Relaxed structures from a DFT study of interstitial H near the interface of SiO2 on Si0.75Ge0.25(110) strained to Si

They can include metastable forms and reference structures, such as a clean host or a free molecule. Learned potentials proposed many of the starting structures, and made any amorphous part.

A periodic cell (Ge24H7O73Si128, charge -1), relaxed in r2SCAN:
232
Lattice="10.8886 0 0 0 11.5491 0 -0.1192 0.8476 31.2664" pbc="T T T"
Si 1.496 4.098 0.531
Si 1.484 0.322 0.612
Si 7.923 2.157 0.635
Si 7.954 6.076 0.638
Si 1.453 7.901 0.639
Si 2.851 6.038 0.673
Si 2.718 9.883 0.696
Si 6.62 0.212 0.843
Si 2.888 2.205 0.763
Si 6.671 4.131 0.835
Si 6.702 8.037 0.835
Si 8.067 9.935 0.796
Si 0.01 4.124 2.444
Si -0.005 0.307 2.497
Si 9.485 2.206 2.451
Si 9.486 6.028 2.462
Ge 0.006 7.955 2.558
Si 9.529 9.929 2.611
Si 4.018 6.052 2.705
Si 3.977 9.909 2.685
Si 5.336 0.251 2.771
Si 4.032 2.185 2.779
Ge 5.39 4.125 2.805
Ge 5.385 8 2.785
Si 1.227 0.277 4.534
Si 8.152 2.201 4.459
Si 1.274 4.166 4.479
Si 8.191 6.05 4.489
Si 6.774 0.297 4.604
Ge 2.602 2.206 4.638
Si 2.657 6.054 4.595
Si 1.287 7.95 4.599
Ge 2.633 9.908 4.627
Ge 8.175 9.911 4.592
Si 6.845 4.136 4.652
Si 6.814 7.953 4.662
Si 5.447 0.268 6.544
Si 10.841 0.256 6.501
Ge 9.456 2.18 6.474
Si 5.459 4.155 6.548
Ge 10.858 4.161 6.485
Si 4.069 6.053 6.497
Si 9.484 6.098 6.461
Si 10.852 7.989 6.54
Ge 4.064 2.219 6.583
Si 5.424 7.982 6.562
Si 4.07 9.909 6.552
Si 9.501 9.9 6.57
Ge 8.113 6.075 8.42
Ge 1.334 0.281 8.464
Si 6.779 0.28 8.472
Si 2.691 2.235 8.524
Si 8.115 2.204 8.461
Si 1.323 4.122 8.471
Si 6.762 4.115 8.486
Ge 2.708 6.064 8.467
Si 1.327 8.009 8.468
Si 6.738 8.02 8.516
Si 2.728 9.888 8.492
Si 8.135 9.912 8.486
Ge 5.399 0.285 10.426
Si 10.845 0.288 10.432
Si 9.477 2.205 10.389
Si -0.023 4.104 10.401
Si 4.067 6.103 10.424
Ge 9.53 6.078 10.398
Si 0.006 8.034 10.422
Si 9.503 9.917 10.402
Si 4.001 2.219 10.457
Ge 5.408 4.142 10.453
Si 5.42 8.006 10.471
Si 4.025 9.882 10.459
Si 8.129 2.212 12.323
Si 1.312 4.124 12.341
Ge 2.671 6.087 12.349
Si 2.67 2.209 12.389
Si 6.773 4.113 12.409
Ge 8.123 6.075 12.387
Si 1.296 8.04 12.398
Si 6.735 8.016 12.429
Si 2.696 9.918 12.407
Ge 8.154 9.922 12.372
Si 1.334 11.827 12.355
Si 6.765 11.856 12.381
Si 4.048 2.182 14.295
Ge 9.511 2.248 14.264
Si 5.415 4.089 14.326
Si 0.002 4.183 14.286
Ge 4.098 6.093 14.327
Si 9.526 6.093 14.308
Ge 0.008 11.81 14.347
Si 5.411 11.832 14.293
Si -0.034 8.013 14.35
Si 5.421 8.061 14.392
Si 4.015 9.94 14.375
Si 9.475 9.896 14.361
Si 1.467 4.137 16.133
Ge 8.069 6.08 16.198
Si 8.043 9.961 16.222
Si 2.77 2.197 16.259
Ge 8.169 2.185 16.269
Si 6.739 4.108 16.256
Si 2.73 6.079 16.265
Si 1.357 11.868 16.331
Si 6.675 11.852 16.26
Ge 1.315 8.028 16.355
Si 6.687 8.049 16.393
Si 2.746 9.963 16.393
Si 0.194 4.228 18.046
Si 9.524 5.98 18.05
Si 9.367 10.025 18.136
Si 4.11 2.217 18.196
Si 9.666 2.364 18.162
Si 5.433 4.148 18.217
Si 4.064 6.053 18.194
Si 10.647 8.03 18.232
Si -0.048 11.843 18.252
Si 5.281 8.03 18.38
Si 4.089 10.133 18.378
Si 5.657 12 18.416
H 6.832 1.409 18.66
H 3.151 2.26 19.346
O 8.726 2.837 19.433
O 8.627 5.569 19.383
O 1.054 4.366 19.469
O 8.429 10.191 19.482
O 6.413 4.151 19.56
O 3.122 6.019 19.552
O 0.815 11.604 19.64
O 3.099 10.301 19.721
O 6.12 7.704 19.807
Si 7.981 4.184 19.935
O 6 11.243 19.91
Si 1.928 5.364 20.405
Si 0.278 7.944 20.508
Si 1.768 10.665 20.557
Si 7.369 10.732 20.567
O 1.021 6.571 20.989
O 1.065 9.276 21.016
H 9.848 7.962 21.177
Si 6.185 8.091 21.368
O 8.217 4.18 21.512
O 6.977 9.484 21.519
O 8.049 11.871 21.505
O 2.53 4.539 21.654
O 4.688 8.227 22.002
O 1.959 11.46 21.953
O 6.958 7.048 22.373
O 3.103 2.117 22.574
O 4.981 3.976 22.585
Si 3.377 3.705 22.718
Si 7.702 0.802 23.006
O 6.603 1.976 23.038
Si 8.737 4.572 22.964
Si 2.112 0.98 23.148
O 9.219 6.122 23.093
O 9.988 3.672 23.418
Si 8.091 7.201 23.539
Si 6.099 3.39 23.618
Si 4.477 8.329 23.602
O 0.73 1.656 23.661
O 8.439 8.786 23.718
O 9.052 1.235 23.761
O 7.052 11.126 23.806
O 7.407 4.311 23.876
O 3.24 9.287 23.959
H 0.425 9.604 24.122
Si 10.221 2.258 24.169
O 4.121 6.858 24.206
O 2.945 4.068 24.251
O 5.838 8.894 24.286
Si 7.255 9.669 24.427
O 2.723 11.77 24.449
O 0.833 9.924 24.93
Si 2.418 10.257 24.959
O 5.337 3.255 25.054
O 7.777 6.787 25.094
Si 3.892 3.8 25.547
Si 3.602 6.69 25.735
O 10.118 2.513 25.778
O 2 6.938 25.828
O 7.612 9.9 25.992
O 10.268 7.132 26.114
O 4.004 5.229 26.308
Si 8.802 6.451 26.302
O 9.069 4.858 26.354
O 3.239 2.687 26.504
O 2.878 10.041 26.502
H 6.674 12.237 26.475
O 4.353 7.837 26.581
Si 0.793 7.043 26.893
Si 9.466 3.414 26.954
Si 6.777 10.874 26.995
O 5.319 10.252 27.201
Si 4.067 9.267 27.28
O 8.132 2.776 27.63
O 8.148 7.031 27.658
O 1.369 1.312 27.783
Si 2.643 2.288 27.936
O 0.867 5.766 27.87
O 1.01 8.306 27.868
O 10.486 3.568 28.207
O 7.476 10.889 28.455
O 9.865 12.032 28.544
O 2.177 3.638 28.708
O 9.681 9.43 28.706
O 3.735 1.49 28.832
Si 0.792 4.471 28.806
O 3.841 8.879 28.842
O 7.379 4.943 28.93
Si 7.454 3.344 28.988
Si 7.423 6.543 29.003
Si 0.359 9.181 29.038
Si 0.539 12.126 28.953
O 5.928 2.837 29.07
O 5.915 7.139 29.084
O 1.113 10.617 29.115
Si 8.935 10.815 29.092
Si 4.758 7.987 29.844
Si 4.794 2.064 29.908
O 8.306 2.903 30.309
O 8.311 6.976 30.301
O 0.66 1.334 30.382
O 0.545 4.874 30.356
O 0.483 8.512 30.504
O 3.777 6.978 30.651
O 8.869 10.909 30.7
O 5.508 0.903 30.776
H 3.545 10.749 30.824
O 3.991 3.052 30.907
O 5.506 9.004 30.853
H 5.581 5.029 30.982

A periodic cell (Ge24H7O73Si128, charge -1), relaxed in r2SCAN:
232
Lattice="10.8886 0 0 0 11.5491 0 -0.1192 0.8476 31.2664" pbc="T T T"
Si 1.502 4.098 0.527
Si 1.497 0.331 0.61
Si 7.942 2.163 0.608
Si 7.965 6.081 0.64
Si 1.462 7.907 0.64
Si 2.857 6.04 0.666
Si 2.728 9.888 0.691
Si 6.637 0.22 0.831
Si 2.905 2.212 0.755
Si 6.687 4.134 0.826
Si 6.71 8.041 0.837
Si 8.078 9.938 0.795
Si 9.498 2.202 2.437
Si 0.022 4.12 2.443
Si 0.009 0.305 2.495
Si 9.5 6.026 2.46
Ge 0.019 7.954 2.561
Si 9.542 9.927 2.61
Si 4.027 6.047 2.698
Si 3.991 9.909 2.68
Si 5.354 0.251 2.763
Si 4.046 2.182 2.773
Ge 5.404 4.122 2.797
Ge 5.394 7.996 2.786
Si 8.165 2.192 4.449
Si 1.241 0.269 4.533
Si 1.288 4.156 4.478
Si 8.205 6.042 4.486
Si 6.787 0.289 4.603
Ge 2.618 2.196 4.634
Si 6.859 4.127 4.644
Si 2.671 6.044 4.592
Si 1.304 7.943 4.599
Ge 2.65 9.902 4.624
Ge 8.188 9.902 4.592
Si 6.827 7.944 4.661
Si 10.856 0.241 6.5
Si 5.464 0.253 6.549
Ge 9.469 2.165 6.466
Ge -0.015 4.145 6.485
Si 5.475 4.139 6.541
Si 4.084 6.037 6.495
Si 9.501 6.083 6.457
Si -0.021 7.975 6.539
Ge 4.08 2.203 6.581
Si 5.439 7.966 6.562
Si 4.087 9.894 6.551
Si 9.515 9.885 6.57
Ge 8.131 6.053 8.416
Ge 1.349 0.259 8.463
Si 6.795 0.259 8.482
Si 2.708 2.212 8.522
Si 8.132 2.182 8.456
Si 1.34 4.098 8.473
Si 6.779 4.094 8.478
Ge 2.723 6.043 8.466
Si 1.343 7.99 8.466
Si 6.755 7.997 8.517
Si 2.746 9.867 8.49
Si 8.151 9.891 8.489
Si 9.494 2.175 10.383
Si -0.003 4.073 10.404
Ge 5.424 4.114 10.443
Ge 9.553 6.05 10.389
Si 4.084 6.076 10.423
Si 0.023 8.01 10.421
Si 9.516 9.89 10.407
Si -0.027 11.808 10.431
Ge 5.416 11.807 10.444
Si 4.018 2.191 10.458
Si 5.439 7.977 10.473
Si 4.044 9.854 10.46
Si 8.151 2.18 12.318
Ge 2.683 6.053 12.345
Si 2.686 2.173 12.388
Si 1.328 4.089 12.35
Si 6.795 4.081 12.39
Ge 8.15 6.039 12.376
Si 1.314 8.008 12.396
Si 6.757 7.974 12.43
Si 2.716 9.887 12.407
Ge 8.169 9.888 12.385
Si 1.348 11.791 12.356
Si 6.785 11.827 12.405
Si 4.067 2.159 14.295
Ge 9.527 2.223 14.259
Si 0.029 4.141 14.301
Si 5.433 4.06 14.298
Ge 4.095 6.042 14.332
Si 9.543 6.048 14.302
Si -0.021 7.969 14.343
Si 5.431 11.81 14.334
Si 5.438 8.004 14.39
Si 4.059 9.894 14.367
Si 9.498 9.861 14.372
Ge 0.027 11.782 14.352
Si 2.778 2.167 16.247
Si 1.401 4.068 16.213
Si 6.765 4.069 16.211
Ge 8.1 6.038 16.195
Ge 8.241 2.187 16.301
Si 2.71 5.988 16.264
Ge 1.324 7.951 16.345
Si 2.735 9.886 16.341
Si 8.088 9.904 16.257
Si 1.403 11.816 16.321
Si 6.777 11.835 16.263
Si 6.712 8.002 16.385
Si 9.551 5.918 18.049
Si 0.08 4.031 18.136
Si 4.13 2.17 18.19
Si 5.479 4.087 18.175
Si 4.049 5.957 18.185
Si 10.677 7.958 18.219
Si 9.444 9.966 18.153
Si 0.01 11.805 18.218
Si 5.441 11.766 18.206
Si 9.427 2.105 18.42
Si 5.302 7.918 18.367
Si 4.007 9.938 18.353
H 8.319 1.11 18.768
H 3.21 2.187 19.369
O 8.565 5.699 19.368
O 6.478 4.072 19.488
O 1.034 4.293 19.496
O 3.114 5.937 19.541
O 8.52 10.091 19.528
O 0.896 11.564 19.602
O 6.299 11.627 19.608
O 8.946 3.057 19.729
O 3.147 10.226 19.748
O 6.095 7.662 19.818
Si 7.994 4.315 19.997
Si 1.907 5.304 20.402
Si 7.431 10.845 20.446
Si 0.296 7.911 20.5
Si 1.794 10.629 20.561
O 1.029 6.534 20.986
O 1.087 9.243 21.005
H 9.864 7.939 21.164
Si 6.136 8.189 21.339
O 6.732 9.685 21.346
O 8.084 11.899 21.49
O 7.995 4.488 21.582
O 2.521 4.508 21.664
O 1.997 11.462 21.934
O 4.648 8.246 22.005
O 6.991 7.227 22.354
O 3.149 2.106 22.596
O 4.981 4.022 22.605
Si 3.384 3.703 22.731
Si 7.716 0.857 22.975
O 6.67 2.08 22.984
Si 8.676 4.685 23.003
Si 2.103 0.992 23.128
O 9.212 6.218 23.167
O 9.912 3.704 23.317
Si 8.096 7.337 23.545
O 0.728 1.734 23.579
Si 6.111 3.445 23.63
Si 4.449 8.367 23.604
O 8.41 8.93 23.694
O 9.064 1.245 23.758
O 6.986 11.225 23.776
O 7.39 4.386 23.973
O 3.186 9.288 23.97
Si 10.212 2.315 24.102
O 4.136 6.89 24.217
O 2.937 4.073 24.259
O 5.8 8.982 24.272
Si 7.207 9.78 24.415
O 2.662 11.793 24.463
H 0.376 9.205 24.726
O 0.773 10.069 24.851
Si 2.373 10.277 24.962
O 5.33 3.245 25.051
O 7.785 6.937 25.11
Si 3.892 3.807 25.547
O 10.13 2.612 25.709
Si 3.619 6.71 25.743
O 2.012 6.971 25.842
O 7.575 10.005 25.976
O 10.294 7.206 26.121
O 9.081 4.941 26.33
O 4.011 5.243 26.303
Si 8.812 6.535 26.297
H 6.614 0.765 26.538
O 3.24 2.702 26.512
O 2.866 10.037 26.496
O 4.37 7.854 26.594
Si 9.471 3.48 26.905
Si 0.812 7.064 26.918
Si 6.743 10.938 27.017
O 5.298 10.288 27.224
Si 4.061 9.284 27.286
O 8.14 2.832 27.582
O 8.17 7.082 27.671
O 1.369 1.327 27.788
Si 2.644 2.3 27.94
O 0.876 5.788 27.884
O 1.028 8.331 27.886
O 10.487 3.601 28.168
O 7.473 10.914 28.462
O 9.862 12.054 28.547
O 2.175 3.65 28.714
O 9.687 9.451 28.693
O 3.74 1.505 28.833
Si 0.789 4.481 28.805
O 3.838 8.89 28.848
O 7.383 4.97 28.907
O 5.942 2.848 29.048
Si 7.464 3.37 28.957
Si 7.433 6.568 29.002
Si 0.36 9.204 29.05
Si 0.535 12.147 28.959
O 5.925 7.162 29.081
O 1.111 10.639 29.128
Si 8.935 10.832 29.089
Si 4.761 7.999 29.844
Si 4.811 2.08 29.898
O 8.316 2.922 30.277
O 8.322 6.986 30.304
O 0.658 1.355 30.388
O 0.536 4.871 30.357
O 0.474 8.53 30.513
O 3.786 6.98 30.645
O 8.88 10.908 30.698
O 5.525 0.916 30.762
H 3.553 10.754 30.818
O 4.012 3.067 30.901
O 5.508 9.011 30.859
H 5.599 5.039 30.971

A periodic cell (Ge24H7O73Si128, charge -1), relaxed in r2SCAN:
232
Lattice="10.8886 0 0 0 11.5491 0 -0.1192 0.8476 31.2664" pbc="T T T"
Si 1.504 4.097 0.53
Si 1.494 0.329 0.61
Si 7.936 2.165 0.622
Si 7.966 6.084 0.618
Si 1.462 7.905 0.646
Si 2.858 6.04 0.67
Si 2.726 9.887 0.7
Si 6.632 0.221 0.843
Si 2.902 2.209 0.764
Si 6.684 4.139 0.827
Si 6.71 8.041 0.831
Si 8.074 9.941 0.793
Si 9.492 2.205 2.45
Si 0.018 4.123 2.446
Si 0.004 0.307 2.498
Si 9.492 6.027 2.456
Ge 0.014 7.954 2.565
Si 9.537 9.928 2.611
Si 4.024 6.049 2.705
Si 3.987 9.909 2.689
Si 5.348 0.252 2.775
Si 4.044 2.185 2.782
Ge 5.404 4.126 2.803
Ge 5.394 7.997 2.784
Si 1.235 0.273 4.538
Si 8.159 2.195 4.464
Si 1.28 4.16 4.485
Si 8.199 6.044 4.491
Si 6.781 0.291 4.614
Ge 2.612 2.201 4.642
Si 2.666 6.047 4.6
Si 1.295 7.944 4.607
Ge 2.642 9.903 4.632
Ge 8.182 9.905 4.596
Si 6.852 4.13 4.657
Si 6.82 7.946 4.666
Si 10.848 0.245 6.508
Ge 9.46 2.169 6.483
Ge -0.023 4.15 6.493
Si 4.074 6.041 6.506
Si 9.49 6.086 6.468
Si 10.859 7.978 6.55
Si 5.454 0.257 6.559
Ge 4.07 2.208 6.593
Si 5.467 4.144 6.558
Si 5.43 7.97 6.568
Si 4.076 9.898 6.563
Si 9.506 9.889 6.578
Ge 8.12 6.059 8.432
Ge 1.337 0.266 8.475
Si 6.783 0.265 8.493
Si 2.697 2.219 8.537
Si 8.12 2.189 8.475
Si 1.327 4.105 8.484
Si 6.766 4.101 8.501
Ge 2.713 6.047 8.479
Si 1.33 7.992 8.481
Si 6.742 8.002 8.526
Si 2.732 9.872 8.503
Si 8.14 9.896 8.498
Si 9.478 2.186 10.408
Si -0.019 4.083 10.416
Si 4.068 6.079 10.442
Ge 9.532 6.058 10.417
Si 0.009 8.015 10.438
Si 9.504 9.897 10.419
Si 10.846 11.818 10.444
Si 4.005 2.202 10.476
Ge 5.416 4.122 10.476
Si 5.423 7.981 10.482
Si 4.03 9.86 10.473
Ge 5.399 11.814 10.451
Si 8.128 2.192 12.346
Si 2.673 2.187 12.409
Si 1.306 4.098 12.364
Si 6.767 4.089 12.445
Ge 8.127 6.045 12.411
Ge 2.671 6.058 12.37
Si 1.302 8.015 12.414
Si 6.736 7.985 12.441
Si 2.7 9.897 12.421
Ge 8.152 9.895 12.394
Si 1.338 11.804 12.366
Si 6.769 11.834 12.411
Si 4.054 2.184 14.318
Ge 9.502 2.207 14.292
Si -0.009 4.147 14.309
Ge 4.099 6.047 14.348
Si 9.517 6.066 14.344
Si 5.407 11.829 14.33
Si 5.449 4.068 14.394
Si -0.032 7.976 14.364
Si 5.413 8.025 14.398
Si 4.029 9.918 14.389
Si 9.481 9.862 14.381
Ge 0.01 11.78 14.356
Si 1.426 4.097 16.173
Si 2.763 2.171 16.272
Ge 8.201 2.18 16.331
Si 2.712 6.025 16.275
Ge 8.082 6.061 16.252
Si 8.07 9.905 16.265
Si 1.35 11.842 16.343
Si 6.753 11.825 16.255
Si 6.773 4.087 16.368
Ge 1.306 7.974 16.371
Si 6.688 8.015 16.384
Si 2.709 9.921 16.375
H 8.012 4.137 18.136
Si 0.146 4.196 18.091
Si 4.094 2.174 18.23
Si 4.014 5.978 18.219
Si 9.488 5.961 18.155
Si 9.415 9.966 18.168
Si 5.443 11.795 18.209
Si 9.656 2.304 18.282
Si 5.428 4.102 18.31
Si 10.673 7.98 18.256
Si -0.033 11.807 18.272
Si 5.275 7.933 18.351
Si 4.005 9.965 18.376
H 3.155 2.107 19.391
O 1.057 4.338 19.481
O 6.428 11.73 19.531
O 8.769 2.627 19.624
O 8.726 5.68 19.591
O 3.073 6.035 19.572
O 8.515 10.093 19.552
O 0.864 11.545 19.632
O 6.335 4.109 19.679
Si 8.002 4.144 19.754
O 6.081 7.666 19.786
O 3.143 10.255 19.766
Si 1.891 5.352 20.431
Si 0.273 7.933 20.54
Si 7.418 10.853 20.456
Si 1.789 10.628 20.591
O 0.979 6.544 21.027
O 1.109 9.236 21.042
H 9.839 8.007 21.186
Si 6.091 8.184 21.31
O 6.633 9.709 21.295
O 8.18 4.154 21.409
O 8.084 11.864 21.521
O 2.497 4.525 21.671
O 4.607 8.23 21.985
O 1.987 11.459 21.956
O 6.946 7.213 22.302
O 3.103 2.112 22.59
O 4.95 4 22.566
Si 3.361 3.703 22.728
Si 8.702 4.599 22.823
Si 7.692 0.837 22.995
O 6.587 2.005 22.997
O 9.176 6.162 22.978
Si 2.087 0.99 23.15
O 9.955 3.722 23.359
Si 8.093 7.263 23.459
O 0.703 1.695 23.61
Si 6.1 3.43 23.569
Si 4.436 8.347 23.589
O 8.407 8.861 23.64
O 9.022 1.283 23.771
O 7.392 4.373 23.794
O 7.016 11.17 23.793
O 3.191 9.285 23.973
Si 10.2 2.319 24.121
O 4.114 6.873 24.205
O 5.803 8.938 24.243
O 2.939 4.069 24.264
Si 7.224 9.709 24.395
O 2.673 11.792 24.473
H 0.392 9.202 24.679
O 0.78 10.061 24.854
O 5.359 3.295 25.025
O 7.82 6.855 25.032
Si 2.38 10.275 24.965
Si 3.913 3.811 25.54
O 10.132 2.578 25.736
Si 3.61 6.704 25.737
O 2.006 6.965 25.84
O 7.589 9.908 25.963
O 10.287 7.175 26.112
O 9.071 4.904 26.34
O 4.007 5.243 26.307
Si 8.806 6.495 26.263
O 3.284 2.693 26.511
O 2.869 10.035 26.5
H 6.677 12.253 26.466
O 4.368 7.849 26.58
Si 9.471 3.452 26.922
Si 0.803 7.049 26.913
Si 6.774 10.887 26.979
O 5.313 10.275 27.201
Si 4.069 9.279 27.275
O 8.14 2.807 27.606
O 8.133 7.059 27.621
O 1.386 1.319 27.78
Si 2.662 2.295 27.93
O 0.871 5.774 27.88
O 1.018 8.315 27.883
O 10.488 3.583 28.185
O 7.488 10.893 28.433
O 9.875 12.044 28.541
O 2.183 3.643 28.701
O 9.691 9.442 28.705
O 3.746 1.498 28.839
Si 0.794 4.468 28.803
O 3.845 8.888 28.839
O 7.39 4.962 28.915
Si 0.55 12.138 28.949
Si 7.467 3.363 28.971
Si 7.428 6.562 28.978
Si 0.366 9.195 29.049
O 5.942 2.849 29.067
O 5.919 7.151 29.076
O 1.121 10.629 29.122
Si 8.941 10.828 29.082
Si 4.762 7.996 29.838
Si 4.809 2.076 29.907
O 8.317 2.92 30.295
O 8.318 6.994 30.279
O 0.67 1.346 30.381
O 0.549 4.863 30.356
O 0.482 8.526 30.516
O 3.783 6.986 30.648
O 8.866 10.92 30.691
O 5.521 0.913 30.776
H 3.554 10.75 30.829
O 4.006 3.062 30.91
O 5.51 9.01 30.851
H 5.589 5.034 30.979

A periodic cell (Ge24H7O73Si128, charge -1), relaxed in r2SCAN:
232
Lattice="10.8886 0 0 0 11.5491 0 -0.1192 0.8476 31.2664" pbc="T T T"
Si 1.52 4.105 0.537
Si 1.505 0.33 0.61
Si 7.942 2.168 0.632
Si 7.973 6.085 0.62
Si 1.472 7.908 0.638
Si 2.874 6.047 0.664
Si 2.737 9.888 0.697
Si 6.644 0.219 0.848
Si 2.91 2.21 0.768
Si 6.69 4.141 0.829
Si 6.72 8.044 0.825
Si 8.089 9.941 0.792
Si 9.505 2.204 2.45
Si 0.03 4.123 2.446
Si 0.014 0.304 2.494
Si 9.502 6.026 2.453
Ge 0.025 7.952 2.559
Si 9.549 9.925 2.609
Si 4.037 6.051 2.7
Si 3.998 9.907 2.687
Si 5.358 0.249 2.776
Si 4.054 2.183 2.782
Ge 5.411 4.125 2.804
Ge 5.407 7.998 2.78
Si 1.246 0.268 4.533
Si 8.171 2.191 4.461
Si 1.293 4.158 4.483
Si 8.211 6.041 4.486
Si 6.794 0.286 4.611
Ge 2.622 2.197 4.639
Si 2.678 6.044 4.594
Si 1.307 7.941 4.602
Ge 2.653 9.899 4.629
Ge 8.194 9.9 4.593
Si 6.865 4.127 4.652
Si 6.832 7.943 4.661
Si 10.86 0.238 6.502
Ge 9.473 2.163 6.477
Ge -0.011 4.144 6.49
Si 4.088 6.035 6.499
Si 9.503 6.081 6.461
Si -0.017 7.972 6.544
Si 5.467 0.25 6.555
Ge 4.085 2.201 6.584
Si 5.48 4.138 6.551
Si 5.443 7.964 6.563
Si 4.089 9.891 6.557
Si 9.52 9.882 6.573
Ge 8.133 6.051 8.422
Ge 1.352 0.256 8.466
Si 6.798 0.255 8.488
Si 2.711 2.21 8.523
Si 8.133 2.18 8.467
Si 1.342 4.096 8.477
Si 6.779 4.093 8.493
Ge 2.727 6.038 8.472
Si 1.346 7.984 8.474
Si 6.755 7.993 8.52
Si 2.746 9.863 8.497
Si 8.154 9.886 8.492
Si 9.496 2.174 10.395
Si -0.003 4.072 10.41
Ge 9.549 6.047 10.402
Si 4.082 6.066 10.433
Si 0.028 8.001 10.432
Si 9.522 9.883 10.409
Si -0.026 11.805 10.434
Ge 5.414 11.801 10.445
Si 4.02 2.189 10.456
Ge 5.43 4.11 10.467
Si 5.435 7.969 10.476
Si 4.042 9.848 10.468
Si 8.143 2.181 12.327
Si 2.691 2.171 12.384
Si 1.326 4.083 12.356
Si 6.782 4.076 12.434
Ge 2.692 6.042 12.366
Ge 8.143 6.028 12.39
Si 1.317 7.994 12.412
Si 6.752 7.967 12.434
Si 2.712 9.88 12.417
Ge 8.167 9.876 12.379
Si 1.349 11.79 12.359
Si 6.789 11.818 12.401
Si 4.089 2.174 14.273
Ge 9.504 2.206 14.28
Si 0.012 4.131 14.303
Ge 4.125 6.021 14.342
Si 9.519 6.033 14.328
Ge 0.003 11.764 14.342
Si 5.425 11.809 14.319
Si 5.492 4.049 14.401
Si -0.028 7.945 14.357
Si 5.434 8 14.396
Si 9.493 9.835 14.366
Si 4.049 9.893 14.381
Si 2.794 2.14 16.209
Si 1.476 4.077 16.155
Ge 8.032 5.948 16.2
Si 8.067 9.881 16.237
Si 6.781 11.82 16.24
Ge 8.144 2.254 16.279
Si 2.757 6.004 16.283
Si 1.375 11.821 16.301
Ge 1.314 7.936 16.364
Si 6.71 7.967 16.387
Si 2.718 9.886 16.361
Si 6.56 4.076 16.498
Si 9.515 5.908 18.037
Si 9.692 2.306 18.141
Si 0.217 4.181 18.083
Si 9.411 9.967 18.129
Si 4.021 2.048 18.207
Si 10.644 7.962 18.238
Si -0.016 11.791 18.218
Si 5.452 11.751 18.17
Si 3.951 5.987 18.305
Si 5.296 7.891 18.358
Si 4.013 9.922 18.363
Si 5.022 4.012 18.961
H 2.971 1.725 19.225
O 8.61 5.459 19.349
O 8.694 2.69 19.397
O 1.062 4.333 19.519
O 8.539 10.14 19.53
O 6.41 11.724 19.522
O 2.871 6.252 19.552
O 0.835 11.535 19.609
O 3.127 10.233 19.74
O 6.462 4 19.761
O 6.134 7.673 19.792
Si 8.041 4.066 19.956
H 4.181 3.969 20.207
Si 7.432 10.88 20.435
Si 1.819 5.427 20.462
Si 0.201 7.964 20.53
Si 1.779 10.629 20.561
O 1.082 9.242 21.025
O 0.802 6.541 21.057
H 9.757 8.099 21.153
Si 6.137 8.205 21.309
O 6.691 9.725 21.303
O 8.487 4.08 21.494
O 8.081 11.925 21.488
O 2.453 4.689 21.754
O 1.993 11.483 21.917
O 4.653 8.249 21.981
O 6.995 7.229 22.303
O 3.052 2.191 22.52
O 4.942 4.059 22.601
Si 3.338 3.775 22.721
Si 8.806 4.627 22.949
Si 7.698 0.886 22.97
O 6.581 2.048 22.971
O 9.22 6.201 23.016
Si 2.101 1.021 23.106
Si 8.117 7.295 23.483
O 0.71 1.68 23.626
Si 6.097 3.463 23.576
O 10.045 3.798 23.555
Si 4.467 8.371 23.583
O 9.021 1.372 23.734
O 8.432 8.889 23.666
O 7.405 4.401 23.765
O 7.052 11.21 23.778
O 3.22 9.311 23.956
Si 10.237 2.32 24.185
O 4.141 6.898 24.199
O 5.831 8.972 24.239
O 2.945 4.067 24.284
Si 7.245 9.752 24.396
O 2.738 11.832 24.415
H 0.425 9.272 24.674
O 0.819 10.135 24.813
Si 2.422 10.325 24.934
O 5.385 3.317 25.04
O 7.834 6.858 25.044
Si 3.931 3.828 25.551
Si 3.629 6.726 25.729
O 10.144 2.508 25.805
O 2.023 6.976 25.829
O 7.605 9.96 25.962
O 10.304 7.156 26.108
O 9.083 4.881 26.328
O 4.032 5.267 26.304
Si 8.824 6.478 26.27
H 6.679 0.743 26.484
O 3.315 2.71 26.529
O 2.896 10.077 26.475
O 4.379 7.88 26.565
Si 0.823 7.05 26.906
Si 9.482 3.439 26.95
Si 6.785 10.924 26.988
O 5.328 10.3 27.201
Si 4.081 9.308 27.266
O 8.145 2.805 27.625
O 8.158 7.044 27.627
O 1.399 1.333 27.775
Si 2.677 2.302 27.94
O 0.902 5.779 27.878
O 1.027 8.327 27.864
O 10.494 3.603 28.208
O 7.501 10.916 28.439
O 9.89 12.054 28.539
O 2.196 3.649 28.711
O 9.702 9.453 28.696
O 3.751 1.494 28.848
Si 0.812 4.481 28.814
O 3.855 8.906 28.826
O 7.381 4.963 28.915
Si 0.566 12.146 28.944
Si 7.465 3.365 28.985
Si 7.434 6.563 28.98
Si 0.378 9.203 29.038
O 5.944 2.845 29.071
O 5.928 7.166 29.06
O 1.137 10.635 29.106
Si 8.956 10.84 29.084
Si 4.771 8.009 29.827
Si 4.816 2.071 29.917
O 8.322 2.926 30.303
O 8.324 6.991 30.279
O 0.687 1.349 30.376
O 0.566 4.883 30.362
O 0.499 8.53 30.501
O 3.79 6.998 30.633
O 8.885 10.925 30.692
O 5.531 0.909 30.781
O 5.523 9.017 30.842
H 3.562 10.752 30.824
O 4.015 3.062 30.914
H 5.598 5.035 30.977
